{"formula": "Zn2SSe", "sg": "P-4m2", "case": "+0.75% biaxial strain in the (001) plane", "xc": "rVV10", "energy relative to the unstrained cell [meV/atom]": 0.559, "mean in-plane stress, positive in tension [GPa]": 0.560}
{"formula": "ZnGeO2", "sg": "Cm", "xc": "HSE06@PBE", "theoretical band gap [eV]": 2.93}
{"formula": "Fe3Co2Mn", "sg": "P4/mmm", "case": "under biaxial strain of -2% in the (001) plane", "xc": "PET-OMat-S (machine-learned potential)", "volume [Å³ per atom]": 11.2}
{"formula": "PbCd6S7", "sg": "R3m", "xc": "GGA-PBE", "mean electron effective mass [electron masses]": 0.21}
{"formula": "ZrTaNb4N6", "sg": "P3m1", "case": "20 GPa", "xc": "GGA-PBE", "change in volume [%]": -5.706}
{"formula": "HfZrMoN3", "sg": "P3m1", "case": "under biaxial strain of +2.4% in the (0001) plane", "xc": "DFT-LDA", "volume [Å³ per atom]": 11.1}
{"formula": "C40 TaSi2", "sg": "P6422", "case": "+3% uniaxial strain along [1-100], other dimensions held", "xc": "r²SCAN", "mean distance to the nearest neighbour [Å]": 2.576, "shortest distance from Ta to its first shell of neighbours [Å]": 2.609, "longest distance from Ta to its first shell of neighbours [Å]": 2.924}
{"formula": "MnCoB2", "sg": "Pmn21", "case": "-1% uniaxial strain parallel to [100]", "xc": "GGA-PBEsol", "density of states within about 0.2 eV of the Fermi level [states/eV per atom]": 0.527, "spin polarisation near the Fermi level [%]": -43.25, "largest spin moment on one atom [μB]": 1.656, "energy relative to the unstrained cell [meV/atom]": 0.928, "uniaxial stress, positive in tension [GPa]": -3.671}
{"formula": "NbTi2MoN4", "sg": "P4/mmm", "case": "8 GPa", "xc": "GGA-PBEsol", "volume [Å³ per atom]": 9.6}
{"formula": "BiSbSeTe2", "sg": "Cm", "case": "under biaxial strain of +4.5% in the (001) plane, other dimensions fixed", "xc": "r2SCAN+D3(BJ)", "mean distance to the nearest neighbour [Å]": 2.988, "shortest distance from Te to its first shell of neighbours [Å]": 2.974, "longest distance from Te to its first shell of neighbours [Å]": 3.247}
{"formula": "AlBNP", "sg": "Pm", "xc": "GGA-PBE", "lattice constant a [Å]": 5.286, "lattice constant b [Å]": 3.164, "lattice constant c [Å]": 5.665, "density [g/cm³]": 2.902, "mean distance to the nearest neighbour [Å]": 1.772, "β of the conventional cell [°]": 91.13}
{"formula": "Ba2TiTaO6", "sg": "P4/mmm", "xc": "GGA-PBEsol", "volume [Å³ per atom]": 13.2}
{"formula": "Zn3CdO4", "sg": "Cmm2", "xc": "rev-vdW-DF2", "remark": "doubtful", "density of states within about 0.2 eV of the Fermi level [states/eV per atom]": 0.021}
{"formula": "NbP2", "sg": "C2/m", "xc": "PBEsol+SOC", "theoretical band gap [eV]": 0.00}
{"formula": "dirubidium trisulfide", "sg": "Cmc21", "case": "under biaxial strain of -0.5% in the (100) plane", "xc": "GGA-PBE", "longest distance from Rb to its first shell of neighbours [Å]": 3.809, "strain normal to the (100) plane [%]": 0.349}
{"formula": "Fe4S3Te", "sg": "P4mm", "case": "under biaxial strain of +1% in the (001) plane", "xc": "PBE+D3(BJ)", "strain normal to the (001) plane [%]": -1.028}